## Ti_4 supported on CH₃-passivated Si(111), every top-layer Si atom capped by a single CH₃, putative global minimum, unreacted with the surface
HSE06+D3(BJ)//r2SCAN+rVV10 results
remark: the same calculation in r2SCAN+rVV10 missed its lab check; a much lower form may have been missed; rests on an intact structure that is metastable against reacting with the surface; the program warned about an electronic state
per-atom atomisation energy of the adsorbed cluster into gas-phase atoms, leaving the clean slab: 1.62 eV
fragmentation energy, N → 2 + 2 atoms, both fragments adsorbed: 0.20 eV

## 2-atom Pt nucleus on a substrate-free MoS₂ monolayer with one S vacancy for every 16 top S sites, putative global minimum, unreacted with the surface
HSE06+D3(BJ)//r2SCAN+rVV10 results
remark: the same calculation in r2SCAN+rVV10 missed its lab check; a much lower form may have been missed; the flat form isn't level
per-atom atomisation energy of the adsorbed cluster into gas-phase atoms, leaving the clean slab: 4.55 eV

## Ru_2 cluster on α-cristobalite SiO₂(101) with 4.9 single silanols per nm², putative global minimum, unreacted with the surface
HSE06+D3(BJ)//r2SCAN+rVV10 results
remark: the same calculation in r2SCAN+rVV10 missed its lab check; rests on an intact structure that is metastable against reacting with the surface
per-atom atomisation energy of the adsorbed cluster into gas-phase atoms, leaving the clean slab: 1.62 eV